DFT results

tetragonal AsCuSiZr (P4/nmm)
functional: optB88-vdW
remark: doubtful: it includes the strain energy of another functional's geometry
heat of formation: -0.55 eV per atom

NaLiMgMn3O8 (R3m)
functional: DFT-PBE
heat of formation: -1.94 eV per atom